Calculated properties

* Cs3Cu8Se6 (space group C2/m): GGA-PBE ρ 5.82 g/cm^3, E$_{compound}$ − E$_{competing}$ phases 25 meV/atom, cohesive energy of the solid 3.17 eV/atom, N(E$_{F}$) 0.34 per eV per atom
* SnNi$_{2}$Dy$_{2}$ (space group Immm): r²SCAN ρ 9.50 g/cm^3, E$_{compound}$ − E$_{competing}$ phases 14 meV/atom, N(E$_{F}$) 0.60 per eV per atom
* SnCd$_{2}$O$_{4}$ (space group Pbam): r²SCAN ρ 7.62 g/cm^3, E$_{compound}$ − E$_{competing}$ phases -16 meV/atom, cohesive energy of the solid 3.94 eV/atom
* BePtSr (space group P6$_{3}$/mmc): r²SCAN ρ 7.70 g/cm^3, E$_{compound}$ − E$_{competing}$ phases 60 meV/atom, cohesive energy of the solid 4.42 eV/atom, N(E$_{F}$) 0.34 per eV per atom
* rock-salt ZrC (space group Fm$\bar{3}$m): r²SCAN ρ 6.56 g/cm^3, E$_{compound}$ − E$_{competing}$ phases -65 meV/atom, cohesive energy of the solid 7.65 eV/atom, N(E$_{F}$) 0.13 per eV per atom [measured: density 6730 kg/m³, cohesive energy 1530 kJ/mol (B1)]
* ScSeS (space group Immm): GGA-PBE ρ 4.25 g/cm^3, E$_{compound}$ − E$_{competing}$ phases 91 meV/atom, cohesive energy of the solid 4.73 eV/atom, N(E$_{F}$) 0.20 per eV per atom
* RhBa (space group P6$_{3}$/mmc): r²SCAN ρ 6.65 g/cm^3, E$_{compound}$ − E$_{competing}$ phases 13 meV/atom, cohesive energy of the solid 3.94 eV/atom, N(E$_{F}$) 0.60 per eV per atom
* Mo$_{6}$SbS$_{8}$ (space group R$\bar{3}$): r²SCAN ρ 5.71 g/cm^3, cohesive energy of the solid 4.70 eV/atom, N(E$_{F}$) 0.456 per eV per atom
* wurtzite AlP (space group P63mc): r2SCAN+rVV10 ρ 2.35 g/cm^3, cohesive energy of the solid 4.37 eV/atom [measured: AlP (sphalerite, F-43m): cohesive energy 186.85 kcal/mol (heat of atomization from formation and evaporation heats); AlP (zincblende, F-43m): density 2.401 g/cm³]
* YPd2Sn (space group Fm-3m): r²SCAN ρ 9.07 g/cm^3, E$_{compound}$ − E$_{competing}$ phases 27 meV/atom, cohesive energy of the solid 4.78 eV/atom, N(E$_{F}$) 0.46 per eV per atom
* TaSn$_{2}$InO$_{8}$ (space group C2/m): r²SCAN ρ 7.50 g/cm^3, E$_{compound}$ − E$_{competing}$ phases 28 meV/atom, cohesive energy of the solid 5.52 eV/atom
* Pd$_{13}$Zr$_{7}$ (space group C2/m): BEEF-vdW ρ 9.36 g/cm^3, N(E$_{F}$) 0.54 per eV per atom
* CsCl-type GaCo: r²SCAN ρ 9.17 g/cm^3, E$_{compound}$ − E$_{competing}$ phases -13 meV/atom, cohesive energy of the solid 3.97 eV/atom, N(E$_{F}$) 0.31 per eV per atom
* Y$_{2}$BrF$_{5}$ (space group P2$_{1}$/c): r²SCAN ρ 4.81 g/cm^3, E$_{compound}$ − E$_{competing}$ phases 17 meV/atom, cohesive energy of the solid 5.83 eV/atom
* Sr$_{2}$CN$_{2}$Cl$_{2}$ (space group C2/m): r²SCAN ρ 3.20 g/cm^3, E$_{compound}$ − E$_{competing}$ phases -38 meV/atom, cohesive energy of the solid 5.16 eV/atom
* Ir$_{3}$PaB$_{2}$ (space group P6/mmm): r²SCAN ρ 15.84 g/cm^3, E$_{compound}$ − E$_{competing}$ phases 535 meV/atom, cohesive energy of the solid 6.83 eV/atom, N(E$_{F}$) 0.54 per eV per atom